Simulation summary

[ωB97M-V/SMD//B3LYP-D4 with 12 explicit outer waters] [Ta(H₃SiO₄)₂(OH)₃(H₂O)](aq), octahedral, singlet, ligand bound by 2 O, protonated at O ×6; ligand, in any protonation state: silicate: total outer-water charge (IAO) = 0.21 e
[HSE] monoclinic HfO₂ in P2₁/c, #14, Te_O defect, O site type: 3 × Hf at mean 2.08 Å, spin polarization 0 μB at q = +2 and 1 μB at q = +1 (remark: it has rearranged away from the named sites; one charge is never the lowest (negative U); such energies were too low in their lab check): photon energy of vertical emission on electron capture at charge +2, if radiative = 0.84 eV, vertical absorption energy for exciting an electron from the defect at charge +1 to the conduction band = 4.22 eV